Simulation summary

Q: What does r2SCAN give for YBC (space group C2/m, no. 12)?
A: The interband part of Im ε(ω) at a photon energy of 0.5 eV is 13, the interband part of Im ε(ω) at a photon energy of 0.75 eV is 12, the interband part of Im ε(ω) at a photon energy of 1 eV is 11, the interband part of Im ε(ω) at a photon energy of 1.25 eV is 12, the interband part of Im ε(ω) at a photon energy of 1.5 eV is 11 and the interband part of Im ε(ω) at a photon energy of 2 eV is 8.1.

Q: What does r2SCAN give for Pt2CuAu (space group R-3m)?
A: The interband part of Im ε(ω) at a photon energy of 0.5 eV is 53, the interband part of Im ε(ω) at a photon energy of 0.75 eV is 50, the interband part of Im ε(ω) at a photon energy of 1 eV is 36, the interband part of Im ε(ω) at a photon energy of 1.25 eV is 26, the interband part of Im ε(ω) at a photon energy of 1.5 eV is 22 and the interband part of Im ε(ω) at a photon energy of 2 eV is 19.

Task: estimate the r2SCAN result for intermetallic Y$_4$Pd$_3$Ga (space group Pmm2, no. 25).
Answer: interband part of Im ε(ω) at a photon energy of 0.5 eV 64, interband part of Im ε(ω) at a photon energy of 0.75 eV 50, interband part of Im ε(ω) at a photon energy of 1 eV 38, interband part of Im ε(ω) at a photon energy of 1.25 eV 28, interband part of Im ε(ω) at a photon energy of 1.5 eV 23 and interband part of Im ε(ω) at a photon energy of 2 eV 14

Q: What does r2SCAN give for Mg8Ir2Ga (space group C2/m)?
A: The interband part of Im ε(ω) at a photon energy of 0.5 eV is 63, the interband part of Im ε(ω) at a photon energy of 0.75 eV is 48, the interband part of Im ε(ω) at a photon energy of 1 eV is 48, the interband part of Im ε(ω) at a photon energy of 1.25 eV is 36, the interband part of Im ε(ω) at a photon energy of 1.5 eV is 34 and the interband part of Im ε(ω) at a photon energy of 2 eV is 26.

Q: What does r2SCAN give for Sr$_2$Ni$_5$Si$_4$ (strontium nickel silicide) (space group C2/m, no. 12)?
A: The interband part of Im ε(ω) at a photon energy of 3 eV is 6.7 and the interband part of Im ε(ω) at a photon energy of 5 eV is 6.3.

Task: estimate the r2SCAN result for intermetallic Y$_5$IrAu$_4$ (space group P4/mmm, no. 123).
Answer: interband part of Im ε(ω) at a photon energy of 3 eV 7.3 and interband part of Im ε(ω) at a photon energy of 5 eV 8.3

Task: estimate the r2SCAN result for intermetallic Sc$_4$Pd$_5$Pt$_4$ (space group I4/m, no. 87).
Answer: interband part of Im ε(ω) at a photon energy of 3 eV 16 and interband part of Im ε(ω) at a photon energy of 5 eV 9.3

Task: estimate the r2SCAN result for TiPd$_5$Ge (titanium palladium germanide) (space group P4/mmm, no. 123).
Answer: interband part of Im ε(ω) at a photon energy of 0.5 eV 14, interband part of Im ε(ω) at a photon energy of 0.75 eV 24, interband part of Im ε(ω) at a photon energy of 1 eV 31, interband part of Im ε(ω) at a photon energy of 1.25 eV 39, interband part of Im ε(ω) at a photon energy of 1.5 eV 39 and interband part of Im ε(ω) at a photon energy of 2 eV 41

Q: What does r2SCAN give for intermetallic Hf$_3$Mo$_2$Ga$_3$ (space group P6$_3$/mcm, no. 193)?
A: The interband part of Im ε(ω) at a photon energy of 3 eV is 16 and the interband part of Im ε(ω) at a photon energy of 5 eV is 9.5.

Q: What does r2SCAN give for intermetallic Sr$_2$Ag$_4$ZnAl$_3$ (space group P$\bar{4}$m2, no. 115)?
A: The interband part of Im ε(ω) at a photon energy of 3 eV is 4.4 and the interband part of Im ε(ω) at a photon energy of 5 eV is 3.9.

Task: estimate the r2SCAN result for Ba$_2$PdCmO$_6$ (space group Fm$\bar{3}$m, no. 225).
Answer: interband part of Im ε(ω) at a photon energy of 0.5 eV 22, interband part of Im ε(ω) at a photon energy of 0.75 eV 9.1, interband part of Im ε(ω) at a photon energy of 1 eV 3.7, interband part of Im ε(ω) at a photon energy of 1.25 eV 1.9, interband part of Im ε(ω) at a photon energy of 1.5 eV 2.9 and interband part of Im ε(ω) at a photon energy of 2 eV 1.9

Q: What does r2SCAN give for Zr$_2$NbRu$_5$B$_2$ (zirconium niobium ruthenium boride) (space group P4/mbm, no. 127)?
A: The interband part of Im ε(ω) at a photon energy of 3 eV is 28 and the interband part of Im ε(ω) at a photon energy of 5 eV is 15.